According to LDA, Mn₂Ga₂Si (P3̄m1) (ferromagnetic) has a magnetic moment per atom of 0.63 μ_B/atom.
At the rSCAN level, Re₂GaC (P6₃/mmc) shows a D(E) averaged from about 0.2 eV below to about 0.2 eV above E_F of 0.764 states/eV per atom.
According to r²SCAN+D3(BJ), Sn4S5Te3 (P3m1) (+2% uniaxial strain along [1-100], other dimensions held) has a D(E) averaged from about 0.4 eV below to about 0.4 eV above E_F of 0.232 states/eV per atom, a ΔE vs. the undeformed cell of 2.518 meV/atom and a uniaxial stress σ (positive in tension) of 1.722 GPa.
According to SevenNet-0 (machine-learned potential), ZrTiO₄ (Pmmm) has an atomic volume of 12.1 Å^3/atom.
At the r2SCAN level, NiAg2Mn2O6 (R3) (at 6 GPa) (remark: doubtful) shows a hole effective mass (harmonic mean over directions) of 4.605 mₑ.
At the TASK level, CSi₄ (I4₁/amd) shows a D(E) averaged from about 0.2 eV below to about 0.2 eV above E_F of 0.067 states/eV per atom.
At the r2SCAN level, BaZnIn (P63/mmc) shows a D(E) averaged from about 0.4 eV below to about 0.4 eV above E_F of 0.501 states/eV per atom and a relative energy E_rel (reference: C2/m structure) of 5.81 meV/atom.
According to PBEsol+DMFT, VMo₄S₄Se₆ (P3m1) (keeping the VSn₄S₄Se₆ lattice) has a maximum dynamically screened moment of a d shell in the paramagnetic state of 1.422 μ_B, a largest instantaneous d-shell magnetic moment of 2.244 μ_B and a quasiparticle mass renormalization of 2.435.
According to PBEsol, TlSbSe2 (R-3m) has an elastic stiffness c44 of 33.75 GPa, a Hill-averaged Poisson ratio of 0.271, a longitudinal sound speed in the polycrystalline material of 3.233 km/s, a polycrystalline shear wave velocity of 1.812 km/s and a Debye temperature from elastic constants of 198.9 K.
At the r²SCAN+rVV10 level, GeSb₄STe₆ (P3̄m1) shows a theoretical VBM–CBM gap of 0.28 eV.
According to r2SCAN, Cd₂Be₃O₅ (I4̄m2) has a m_e* of 0.33 mₑ.
According to PET-OMAD-S (machine-learned potential), BaNbAs₂ (R3̄m) has an atomic volume of 23.8 Å^3/atom.
According to HSE06, MgNiGe₂ (Cmcm) has a formation energy of -0.20 eV atom⁻¹.
At the r2SCAN level, Ag3Mg2F7 (I4/mmm) (at 16 GPa) shows a lattice parameter along the a axis of 3.713 angstrom, a lattice constant c of 19.18 angstrom, a ρ of 6.345 g/cc, an avg. NN distance r_NN of 1.987 angstrom and an avg. NN distance at the Mg site (6 neighbors) of 1.872 angstrom.
At the HSE03 level, HfNbS4 (P-3m1) (on the lattice of HfNbSe4) shows a D(E) averaged from about 0.4 eV below to about 0.4 eV above E_F of 0.344 states/eV per atom.
At the rev-vdW-DF2 level, Pb₂Sn₆Se₇S (Cm) (ε_biax = -1% in the (010) plane) shows a m_e* of 0.20 mₑ.
At the r2SCAN level, BaMn₂Pb₂ (I4/mmm) (keeping the BaMn₂Sn₂ lattice) shows a D(E) averaged from about 0.2 eV below to about 0.2 eV above E_F of 0.224 states/eV per atom and a largest local magnetic moment (spin contribution) of 4.082 μ_B.
At the SevenNet-0 (machine-learned potential) level, Mg₂SnSi₂O₈ (C2/m) shows an incompressibility of 149 GPa.
According to r²SCAN+D3(BJ), SiS₂ (Pa3̄) has a formation energy of -0.30 eV atom⁻¹. Experiment gives SiS2 (Ibam) a formation enthalpy of -250.6 kJ/mol (298 K).
According to r2SCAN, LaCoRhPt3 (Imma) (remark: not the ground state) has a lattice parameter along the a axis of 8.698 angstrom, a lattice parameter b of 9.602 angstrom, a lattice constant c of 5.136 angstrom, a ρ of 13.72 g/cc and an avg. NN distance r_NN of 2.696 angstrom.
At the SevenNet-l3i5 (machine-learned potential) level, Cs3RbS2 (P-4m2) shows an arithmetic mean of the Voigt and Reuss shear moduli of 4.65 GPa, a modulus of elasticity (Hill average) of 12.46 GPa, an elastic stiffness c11 of 18.91 GPa, an elastic stiffness c12 of 13.01 GPa, an elastic stiffness c13 of 6.75 GPa and an elastic stiffness c33 of 25.16 GPa.
At the PBEsol level, MgZnS₂ (P3m1) shows a lowest optical phonon frequency at Γ (imaginary shown as negative) of 74.23 cm^-1.
At the PBEsol level, Ta₅CoSi₂ (P4̄m2) shows an incompressibility of 215 GPa.
According to r2SCAN, InGaP2 (Cmmm) has a theoretical VBM–CBM gap of 0.00 eV. Measurements on InGaP2 (phase not stated) find a band gap of 1.8 eV.
According to r2SCAN, Pt2Ni3Pb4 (P3m1) has a ρ of 13.54 g/cc, an avg. NN distance r_NN of 2.637 angstrom, a lattice parameter along the a axis of 4.327 angstrom, a lattice constant c of 10.55 angstrom and a Pb-site bond distance averaged over the first neighbor shell of 2.787 angstrom.
According to r²SCAN+D3(BJ), Bi₃Se₄ (R3̄m) (+2% [0001] uniaxial strain, lateral dimensions fixed) has an avg. NN distance r_NN of 2.906 angstrom, a shortest bond length from Se to its first coordination sphere of 2.852 angstrom and a largest Se–ligand distance in the first coordination shell of 3.186 angstrom.
According to SevenNet-l3i5 (machine-learned potential), HfSn₃S₆Se₂ (C2) has an arithmetic mean of the Voigt and Reuss shear moduli of 18.10 GPa, a modulus of elasticity (Hill average) of 45.90 GPa, a Hill-averaged Poisson ratio of 0.268, a longitudinal sound speed in the polycrystalline material of 3.422 km/s, a polycrystalline shear wave velocity of 1.927 km/s and a Debye temperature from elastic constants of 217.9 K.
At the r2SCAN level, TaRu₂Al₂Ge (I4/mmm) shows an atomic volume of 14.3 Å^3/atom.
At the GW (G₀W₀@PBE) level, Ga₂AlAs₃ (I4̄m2) (ε_biax = -2.4% in the (001) plane) shows a theoretical VBM–CBM gap of 1.72 eV.
At the PBEsol level, RuIr₃Ni₄Ge₄ (P3m1) (keeping the RuCo₃Ni₄Ge₄ lattice) shows an avg. NN distance r_NN of 2.379 angstrom and an Ir-site bond distance averaged over the first neighbor shell of 2.594 angstrom.
According to HSE06, Ba₂Cu₂STeF₂ (P4mm) has a theoretical smallest valence-to-conduction band gap at the same k-point of 2.383 eV.
According to r2SCAN, PbMg4S3Se2 (I4mm) has an atomic volume of 21.8 Å^3/atom.